DFT results

Crystal  System  Method  Remark  Result
H-covered Ge(111) with one adatom bound to each topmost Ge  etch step (*Ge)SiBr3 + HF(g) + H2O(g) → *GeH + H2O(g) + SiBr3F(g) (HF breaking the last Si-Ge back bond, with H2O as the proton's relay), 1.25 nm² slab model  r²SCAN+rVV10  its k-points omit Γ, so the gap may be too wide  highest occupied level of the slab (before the step, relative to vacuum) -4.96 eV; lowest unoccupied level of the slab (before the step, relative to vacuum) -3.47 eV; highest occupied level of the slab (after the step, with any gaseous product gone, relative to vacuum) -4.69 eV; lowest unoccupied level of the slab (after the step, with any gaseous product gone, relative to vacuum) -3.20 eV
(2×1)-reconstructed Si(100) surface with each dimer atom capped by a single I  etch step (*Si)2(*SiI)SiI + HF(g) → (*Si)2(*SiI)SiF + HI(g) (HF replacing I), 1.18 nm² slab model  r²SCAN+rVV10  includes the strain of a crowded layer; its k-points omit Γ, so the gap may be too wide  highest occupied level of the slab (before the step, relative to vacuum) -5.53 eV; lowest unoccupied level of the slab (before the step, relative to vacuum) -4.13 eV; highest occupied level of the slab (after the step, with any gaseous product gone, relative to vacuum) -5.52 eV
α-cristobalite SiO2(101) with 4.9 single silanols per nm²  reaction O-SnI3* + H2O → O-SnI2(OH)* + HI (co-reactant's ligand exchange; following O-H* + SnI4 → O-SnI3* + HI; the grafted Sn is bonded to one O of the surface), 1.63 nm² cell  r²SCAN+rVV10  -  highest occupied level of the slab (before the step, relative to vacuum) -7.17 eV; lowest unoccupied level of the slab (before the step, relative to vacuum) -4.08 eV; highest occupied level of the slab (after the step, with any gaseous product gone, relative to vacuum) -7.42 eV; lowest unoccupied level of the slab (after the step, with any gaseous product gone, relative to vacuum) -3.82 eV
hydroxylated monoclinic ZrO₂ (1̄11) with a bridging OH density of 4.5 nm⁻²  reaction O-H* + Zr(MeCp)2Me(OMe) → O-Zr(MeCp)2Me* + MeOH (first ligand exchange), lateral cell size 1.33 nm²  r²SCAN+rVV10  -  highest occupied level of the slab (before the step, relative to vacuum) -6.53 eV; lowest unoccupied level of the slab (before the step, relative to vacuum) -2.10 eV; change in the cell's outward dipole (at the transition state, from the surface before the step) 0.32 e Å; Hirshfeld charge of the reacting H atom (at the transition state) 0.07 e
amorphous Si3N4 with 4.3 NH2 and 4.3 NH per nm²  reaction N-H* + SiH3(NiPr2) → N-SiH3* + HNiPr2 (first ligand exchange), lateral cell size 1.16 nm²  r²SCAN+rVV10  one patch of a glass that a learned potential made  highest occupied level of the slab (before the step, relative to vacuum) -4.52 eV; lowest unoccupied level of the slab (before the step, relative to vacuum) -0.78 eV
Al₂O₃(11̄02) (α phase) with a hydroxylated surface of 4.1 terminal and 4.1 bridging OH per square nanometre  etch step *Al + *OH + HF(g) + HF(g) → *Al-F + HF(g) + H2O(g) (HF turning OH into H2O, with a second HF as the proton's relay), 1.22 nm² slab model  r²SCAN+rVV10  -  highest occupied level of the slab (before the step, relative to vacuum) -6.53 eV; lowest unoccupied level of the slab (before the step, relative to vacuum) -1.34 eV; highest occupied level of the slab (after the step, with any gaseous product gone, relative to vacuum) -6.78 eV; lowest unoccupied level of the slab (after the step, with any gaseous product gone, relative to vacuum) -1.58 eV
clean GaP(001)-2×4 with mixed dimers  reaction AsH2C(CH3)3(g) → AsHC(CH3)3* + H* (dissociative adsorption; AsHC(CH3)3 goes to the Ga atom and H to the P atom) at the two atoms of one dimer (bare Ga and bare P), 2.36 nm² cell  r²SCAN+rVV10  its k-points omit Γ, so the gap may be too wide  highest occupied level of the slab (before the step, relative to vacuum) -4.89 eV; lowest unoccupied level of the slab (before the step, relative to vacuum) -3.41 eV
(100) surface of Si₀.₅Ge₀.₅ in the 2×1 reconstruction with one H at each end of every dimer  etch step (*Si)Ge(OH)3 + H2O(g) + H2O(g) → *SiH + Ge(OH)4(g) + H2O(g) (H2O breaking the last Ge-Si back bond, with a second H2O as the proton's relay; once the site has reacted with 2 H2O), Ge center with bond distances of 1.78, 1.79 and 1.80 Å to O and 2.39 Å to Si before reaction, 2.39 Å bond cleaved, 1.22 nm² simulation cell  r²SCAN+rVV10  its k-points omit Γ, so the gap may be too wide; may include the relief of strain in an etched pit; one random arrangement of the alloy  highest occupied level of the slab (after the step, with any gaseous product gone, relative to vacuum) -5.07 eV; lowest unoccupied level of the slab (after the step, with any gaseous product gone, relative to vacuum) -3.26 eV
bare β-Ga2O3(010)  etch step (*F)(*O)2(*OH)GaF2 → the surface without it + GaF3(g) (GaF3 leaving; once the site has reacted with 3 HF), 1.37 nm² cell  r²SCAN+rVV10  other bonds change too; the surface is metastable, as it has a lower form  highest occupied level of the slab (after the step, with any gaseous product gone, relative to vacuum) -6.25 eV; lowest unoccupied level of the slab (after the step, with any gaseous product gone, relative to vacuum) -4.40 eV; change in the cell's outward dipole (after the step, with any gaseous product gone, from the surface before the step) 0.31 e Å
clean AlN(11-20)  neutral Sb atom on N's site, 1.07 nm² cell  r²SCAN+rVV10  includes a rearrangement of the surface; its k-points omit Γ, so the gap may be too wide  highest occupied level of the slab (with Sb in the third atomic layer, relative to vacuum) -4.85 eV; lowest unoccupied level of the slab (with Sb in the third atomic layer, relative to vacuum) -2.24 eV; highest occupied level of the slab (with Sb in the fourth atomic layer, relative to vacuum) -4.71 eV; lowest unoccupied level of the slab (with Sb in the fourth atomic layer, relative to vacuum) -2.07 eV